Computed values

With RPBE//r2SCAN+rVV10, we obtain for α-quartz SiO2(10-10) with 7.6 vicinal silanols per nm², after adsorbing 3.1 HCl per nm² (1.31 nm² surface cell) a shift of the vacuum level from the unmodified surface, relative to the potential deep in the slab of 0.18 eV.
With HSE06//r2SCAN+rVV10, we obtain for a-Ta2O5 with surface OH (rearranged structure) after OH → Br exchange at 0.8 sites/nm² (1.27 nm² surface cell) (remark: one patch of a glass that a learned potential made; the starting surface has a lower form) a shift of the vacuum level from the unmodified surface, relative to the potential deep in the slab of 0.24 eV.
Calculations on initially bare amorphous Al2O3, after replacing 0.9 O per nm² by S (1.11 nm² cell) with RPBE//r2SCAN+rVV10 (remark: one patch of a glass that a learned potential made) yield a shift of the vacuum level from the unmodified surface, relative to the potential deep in the slab of 0.22 eV.
Calculations on a rearranged form of bare monoclinic ZrO2(001), after replacing 11.2 O per nm² by S (1.07 nm² surface cell) with HSE06//r2SCAN+rVV10 (remark: a rebuilt layer, which a real surface needn't reach) yield a shift of the vacuum level from the unmodified surface, relative to the potential deep in the slab of 0.44 eV.
Calculations on (010)-oriented α-MoO3 with 10.8 HCl/nm² adsorbed on a previously adsorbate-free surface (1.29 nm² surface cell) with rev-vdW-DF2//r2SCAN+rVV10 (remark: a rebuilt layer, which a real surface needn't reach; the slab may be too thin) yield a shift of the vacuum level from the unmodified surface, relative to the potential deep in the slab of -0.60 eV.
Calculations on OH/NH-terminated β-Si3N4(0001) (6.0/6.0 per nm²) after swapping 0.7 OH per nm² for Br (1.50 nm² surface cell) with RPBE//r2SCAN+rVV10 (remark: the starting surface has a lower form) yield a shift of the vacuum level from the unmodified surface, relative to the potential deep in the slab of -0.05 eV.
Calculations on HBr/m-WO3(001) at a coverage of 5.5 HBr per nm², starting from the clean surface (1.08 nm² surface cell) with rev-vdW-DF2//r2SCAN+rVV10 yield a shift of the vacuum level from the unmodified surface, relative to the potential deep in the slab of -0.31 eV.
Calculations on initially clean GaN(10-10) after adsorption of 6.1 H atoms per nm² (0.99 nm² surface cell) with HSE06//r2SCAN+rVV10 yield a shift of the vacuum level from the unmodified surface, relative to the potential deep in the slab of 0.00 eV.
Calculations on Si(111) slab with I surface coverage of 2.6 atoms per square nanometre, built from the bare (2×2) surface with adatoms and rest atoms (1.53 nm² surface cell) with HSE06//r2SCAN+rVV10 (remark: a rebuilt layer, which a real surface needn't reach; r2SCAN+rVV10 missed its lab check on level shifts) yield a shift of the vacuum level from the unmodified surface, relative to the potential deep in the slab of 0.24 eV.
With HSE06//r2SCAN+rVV10, we obtain for Ge(111), each top Ge atom capped by one H, after adsorption of 0.8 HCl nm⁻² (1.25 nm² surface cell) (remark: a rebuilt layer, which a real surface needn't reach; r2SCAN+rVV10 missed its lab check on level shifts) a shift of the vacuum level from the unmodified surface, relative to the potential deep in the slab of 0.54 eV.
Calculations on hexagonal La2O3(0001), initially bare, with 3.3 O per nm² each replaced by 2 F (1.20 nm² surface cell) with HSE06//r2SCAN+rVV10 (remark: a rebuilt layer, which a real surface needn't reach) yield a shift of the vacuum level from the unmodified surface, relative to the potential deep in the slab of -0.42 eV.
With HSE06//r2SCAN+rVV10, we obtain for the surface formed by adsorbing HBr on bare GaAs(110) at an areal density of 8.9 nm⁻² (1.35 nm² surface cell) (remark: a rebuilt layer, which a real surface needn't reach; r2SCAN+rVV10 missed its lab check on level shifts) a shift of the vacuum level from the unmodified surface, relative to the potential deep in the slab of 0.26 eV.
Calculations on H-covered 4H-SiC(11-20) (bare starting surface, 11.2 H nm⁻²) (1.07 nm² surface cell) with rev-vdW-DF2//r2SCAN+rVV10 (remark: r2SCAN+rVV10 missed its lab check on level shifts) yield a shift of the vacuum level from the unmodified surface, relative to the potential deep in the slab of -0.81 eV.
Calculations on diamond(111), with one H on each top C atom, after adsorbing 4.6 H per nm² (0.88 nm² surface cell) with r2SCAN+rVV10 (remark: a rebuilt layer, which a real surface needn't reach; this method missed its lab check on level shifts) yield a shift of the vacuum level from the unmodified surface, relative to the potential deep in the slab of 0.02 eV.
Calculations on OH/H-terminated AlN(10-10) (OH on every top Al, H on every top N) with 8.6 HCl nm⁻² adsorbed (0.93 nm² surface cell) with RPBE//r2SCAN+rVV10 (remark: a rebuilt layer, which a real surface needn't reach; the starting surface has a lower form) yield a shift of the vacuum level from the unmodified surface, relative to the potential deep in the slab of 0.62 eV.
Calculations on tetragonal SrTiO3(001) (SrO termination), clean at the outset, after O→Cl exchange of 7.4 O per nm² with 2 Cl per O removed (1.21 nm² surface cell) with rev-vdW-DF2//r2SCAN+rVV10 (remark: a rebuilt layer, which a real surface needn't reach) yield a shift of the vacuum level from the unmodified surface, relative to the potential deep in the slab of 4.06 eV.